compound	space group	theory	result
monoclinic MgPbSSe	No. 10	MACE-MPA-0 (machine-learned potential)	volume 24.0 Å³/atom
rhombohedral MgAg3Ga3	No. 166	r2SCAN	lattice constant a 8.404 Å; lattice constant c 13.00 Å; density 6.979 g/cm³; mean distance to the nearest neighbour 2.682 Å; shortest distance between two atoms 2.659 Å